Calculated properties

Na5F3Cl2 in R-3m (at 3 GPa) was studied in DFT (LDA), where its calculated bandgap equals 3.83 eV. Within MACE-MPA-0 (machine-learned potential), Sc2Ge2Se5 in P-3m1 (remark: doubtful: it includes the strain energy of another functional's geometry) is found to have a formation enthalpy of -0.98 eV atom⁻¹.